Na2NiO2 (space group C2/m), Cu_Ni center, 1 in 7
functional: BLYP
total spin moment m_s of the cell: 1 Bohr magnetons
largest atomic spin magnetic moment: 0.493 Bohr magnetons

HfSnO4 (space group I41md), N_O center (next to 2 Hf and 1 Sn), 12.5% N
functional: AM05
total spin moment m_s of the cell: 1 Bohr magnetons
largest atomic spin magnetic moment: 0.823 Bohr magnetons

BiScO3 (space group R3c), Mn_Sc center, 1 in 6
functional: r2SCAN+rVV10
total spin moment m_s of the cell: 4 Bohr magnetons
largest atomic spin magnetic moment: 3.280 Bohr magnetons

wolframite InTaO4 (space group P2/c), In_Ta (q = 0) center, 24-atom cell
functional: DFT (PBE)
total spin moment m_s of the cell: 2 Bohr magnetons
largest atomic spin magnetic moment: 0.237 Bohr magnetons

RbCl (space group Cmmm), Se_Cl center, under -1.2% of biaxial strain in the (110) plane, 1 in 16
functional: DFT (PBEsol)
total spin moment m_s of the cell: 1 Bohr magnetons

ordered InAs0.2Sb0.8 (space group I-4m2), Ti_In center (site 3 of 3), 10% Ti
functional: DFT (PBE)
remark: doubtful: the moment doesn't fit the electron count, so bands are partly filled on this k-mesh
total spin moment m_s of the cell: 0.558 Bohr magnetons
largest atomic spin magnetic moment: 0.483 Bohr magnetons

MgZn5S6 (space group Cm), Cu_Zn center (site 4 of 5), 1 in 15
functional: PW91
remark: doubtful: the moment doesn't fit the electron count, so bands are partly filled on this k-mesh
total spin moment m_s of the cell: 0.808 Bohr magnetons
largest atomic spin magnetic moment: 0.270 Bohr magnetons

KNaI2 (space group R-3m), neutral K vacancy, 28-atom cell
functional: DFT (LDA)
remark: doubtful: the moment doesn't fit the electron count, so bands are partly filled on this k-mesh
total spin moment m_s of the cell: 0.657 Bohr magnetons
largest atomic spin magnetic moment: 0.041 Bohr magnetons

ordered Ge0.25Si0.75 (space group P3m1), V_Si (q = 0) center (next to 3 Ge and 1 Si), 36-atom cell
functional: DFT (LDA)
remark: doubtful
total spin moment m_s of the cell: 0.500 Bohr magnetons
largest atomic spin magnetic moment: 0.237 Bohr magnetons

layered LiNbO2, Zr_Nb center, under +1% of biaxial strain in the (0001) plane, 1 in 8
functional: RPBE
remark: doubtful
total spin moment m_s of the cell: 0.321 Bohr magnetons
largest atomic spin magnetic moment: 0.050 Bohr magnetons

Ge3Si3N8 (space group Pm), neutral Si-on-N antisite (site 8 of 8), 28-atom cell
functional: DFT (r2SCAN)
total spin moment m_s of the cell: 1 Bohr magnetons
largest atomic spin magnetic moment: 0.177 Bohr magnetons

Cd8SSe4Te3 (space group P3m1), Au substituting for Cd (site 7 of 8), 12.5% Au
functional: DFT (PBE)
remark: doubtful
total spin moment m_s of the cell: 0.131 Bohr magnetons
largest atomic spin magnetic moment: 0.039 Bohr magnetons